Simulation summary

At the rigid-ion Morse (force field) level, Ba2SnZrO6 [No. 123] shows a G_Hill of 97.80 GPa, a polycrystalline Young's modulus (Hill) of 245.3 GPa, an elastic modulus C11 of 292.9 GPa, an elastic modulus C12 of 112.6 GPa, an elastic modulus C13 of 89.92 GPa and an elastic modulus C33 of 324.2 GPa. At the GGA-PBE level, W2MoSi6 [No. 21] (remark: doubtful) shows a G_Hill of 149.0 GPa, a polycrystalline Young's modulus (Hill) of 363.5 GPa, a polycrystalline Poisson's ratio ν (Hill average) of 0.220, a longitudinal sound speed in the polycrystalline material of 6.960 km/s, a transverse wave speed c_T in a polycrystalline solid of 4.172 km/s and an elastic-constant Debye temperature T_D of 575.4 K. According to PET-OMAD-S (machine-learned potential), MgCdZn2S4 [No. 6] has a G_Hill of 22.98 GPa and a polycrystalline Young's modulus (Hill) of 61.65 GPa. According to LDA, InAlAsSb [R3m] (on the lattice of InGaAsSb) has a G_Hill of 30.02 GPa, a polycrystalline Young's modulus (Hill) of 77.08 GPa, an elastic modulus C11 of 106.0 GPa, an elastic modulus C12 of 39.34 GPa, an elastic modulus C13 of 32.76 GPa and an elastic modulus C33 of 112.6 GPa. At the MACE-MPA-0 (machine-learned potential) level, Cd2Hg3S3Se2 [R3m] shows a G_Hill of 13.41 GPa, a polycrystalline Young's modulus (Hill) of 36.57 GPa, an elastic modulus C11 of 63.34 GPa, an elastic modulus C12 of 39.10 GPa, an elastic modulus C13 of 30.53 GPa and an elastic modulus C33 of 75.01 GPa. At the PET-OMat-S (machine-learned potential) level, Sc3GaAl2N6 [No. 156] shows a G_Hill of 63.81 GPa, a polycrystalline Young's modulus (Hill) of 168.1 GPa, an elastic modulus C11 of 250.0 GPa, an elastic modulus C12 of 109.9 GPa, an elastic modulus C13 of 114.1 GPa and an elastic modulus C33 of 209.9 GPa. At the WC level, GaAlSb2 [No. 156] shows a G_Hill of 29.17 GPa, a polycrystalline Young's modulus (Hill) of 73.90 GPa, an elastic modulus C11 of 95.58 GPa, an elastic modulus C12 of 35.38 GPa, an elastic modulus C13 of 25.41 GPa and an elastic modulus C33 of 111.4 GPa. At the MACE-MPA-0+D3(BJ) (machine-learned potential) level, Ce3SnO8 [C2/m] shows a G_Hill of 61.44 GPa, a polycrystalline Young's modulus (Hill) of 166.0 GPa, a polycrystalline Poisson's ratio ν (Hill average) of 0.351, a longitudinal sound speed in the polycrystalline material of 6.105 km/s, a transverse wave speed c_T in a polycrystalline solid of 2.923 km/s and an elastic-constant Debye temperature T_D of 418.0 K. At the EAM (force field) level, FeCo2Pd [P4/mmm] shows a G_Hill of 54.11 GPa, a polycrystalline Young's modulus (Hill) of 146.4 GPa, an elastic modulus C11 of 200.6 GPa, an elastic modulus C12 of 149.2 GPa, an elastic modulus C13 of 147.8 GPa and an elastic modulus C33 of 200.8 GPa. According to PET-OMAD-S+D3(BJ) (machine-learned potential), berndtite (tin disulfide) [No. 164] has a G_Hill of 25.97 GPa, a polycrystalline Young's modulus (Hill) of 65.15 GPa and an energy difference ΔE with respect to the Fd-3m phase of -6.75 meV per atom. At the r²SCAN level, rock-salt scandium nitride shows a G_Hill of 168.6 GPa, a polycrystalline Young's modulus (Hill) of 400.4 GPa, an elastic modulus C11 of 419.3 GPa, an elastic modulus C12 of 110.5 GPa and an elastic modulus C44 of 178.8 GPa. According to PET-MAD-S 1.6 (machine-learned potential), NbTaB2 [P4/mmm] (on the lattice of NbTaC2) has a G_Hill of 185.3 GPa, a polycrystalline Young's modulus (Hill) of 454.1 GPa, an elastic modulus C11 of 512.0 GPa, an elastic modulus C12 of 231.0 GPa, an elastic modulus C13 of 85.04 GPa and an elastic modulus C33 of 653.1 GPa. At the MACE-MPA-0 (machine-learned potential) level, MgCdZn2O4 [No. 6] shows a G_Hill of 32.26 GPa, a polycrystalline Young's modulus (Hill) of 88.01 GPa, a polycrystalline Poisson's ratio ν (Hill average) of 0.364, a longitudinal sound speed in the polycrystalline material of 5.416 km/s, a transverse wave speed c_T in a polycrystalline solid of 2.505 km/s and an elastic-constant Debye temperature T_D of 353.8 K. At the PET-OMat-S (machine-learned potential) level, Sn2GeSi [No. 115] shows a G_Hill of 30.99 GPa, a polycrystalline Young's modulus (Hill) of 76.42 GPa, an elastic modulus C11 of 94.60 GPa, an elastic modulus C12 of 15.86 GPa, an elastic modulus C13 of 33.09 GPa and an elastic modulus C33 of 76.23 GPa. According to EAM (force field), Fe4Ni [R-3m] has a G_Hill of 67.87 GPa, a polycrystalline Young's modulus (Hill) of 178.7 GPa, an elastic modulus C11 of 285.5 GPa, an elastic modulus C12 of 114.9 GPa, an elastic modulus C13 of 87.26 GPa and an elastic modulus C33 of 312.6 GPa. According to GFN1-xTB (tight binding), InN [P63/mmc] has a G_Hill of 25.36 GPa, a polycrystalline Young's modulus (Hill) of 70.24 GPa, an energy relative to wurtzite of 363.6 meV per atom and a polycrystalline Poisson's ratio ν (Hill average) of 0.385. At the EAM (force field) level, AuPd4 [No. 166] shows a G_Hill of 42.43 GPa, a polycrystalline Young's modulus (Hill) of 118.2 GPa, an elastic modulus C11 of 252.4 GPa, an elastic modulus C12 of 155.5 GPa, an elastic modulus C13 of 144.1 GPa and an elastic modulus C33 of 271.7 GPa. At the GGA-PBEsol level, Na3As [P63/mmc] shows a G_Hill of 13.96 GPa, a polycrystalline Young's modulus (Hill) of 34.97 GPa, an elastic modulus C11 of 46.57 GPa, an elastic modulus C12 of 19.38 GPa, an elastic modulus C13 of 5.96 GPa and an elastic modulus C33 of 56.81 GPa. At the GFN1-xTB (tight binding) level, Al3PAs2 [No. 21] shows a G_Hill of 31.58 GPa, a polycrystalline Young's modulus (Hill) of 82.14 GPa, a highest Γ-point phonon frequency of the simulation cell of 403.4 cm^-1 and a total-energy difference E − E(ordered I-4m2) of -3.313 meV per atom. At the GFN1-xTB (tight binding) level, zinc-blende CuCl [F-43m] shows a G_Hill of 12.61 GPa, a polycrystalline Young's modulus (Hill) of 35.33 GPa, an elastic modulus C11 of 69.53 GPa, an elastic modulus C12 of 54.81 GPa and an elastic modulus C44 of 18.08 GPa. Experimentally, CuCl (F-43m) has a shear modulus of 8.9 GPa, a Young's modulus of 24.8 GPa, a C11 of 45.4 GPa (sphalerite), a C12 of 36.3 GPa (sphalerite) and a C44 of 14.5 GPa (sphalerite, 300 K). According to PBE+D3, CuAu-ordered InGaSb2 [No. 115] (remark: doubtful: the k-mesh, or the interpolation on it, may be too coarse) has a G_Hill of 23.35 GPa, a polycrystalline Young's modulus (Hill) of 59.63 GPa, an elastic modulus C11 of 78.71 GPa, an elastic modulus C12 of 20.68 GPa, a polycrystalline Poisson's ratio ν (Hill average) of 0.277 and a H_V (empirical estimate) of 3.526 GPa. According to GGA-PBE, OsRuAs4 [P2/m] has a G_Hill of 112.7 GPa, a polycrystalline Young's modulus (Hill) of 273.2 GPa, a polycrystalline Poisson's ratio ν (Hill average) of 0.212, a longitudinal sound speed in the polycrystalline material of 5.709 km/s and a transverse wave speed c_T in a polycrystalline solid of 3.450 km/s. At the PET-OMat-S (machine-learned potential) level, bcc tungsten shows a G_Hill of 141.7 GPa, a polycrystalline Young's modulus (Hill) of 366.2 GPa, an elastic modulus C11 of 490.4 GPa, an elastic modulus C12 of 194.3 GPa and an elastic modulus C44 of 137.7 GPa. Experimentally, W (Im-3m) has a shear modulus of 150 GPa (approximate), a Young's modulus of 411 GPa (isotropic), a C11 of 501 GPa (bcc), a C12 of 198 GPa (bcc, single crystal, 298 K) and a C44 of 151 GPa (bcc, single crystal, 298 K). According to SevenNet-0 (machine-learned potential), zinc-blende SiGe has a G_Hill of 31.46 GPa, a polycrystalline Young's modulus (Hill) of 83.07 GPa and an energy difference ΔE with respect to the Pmm2 phase of 6.16 meV per atom.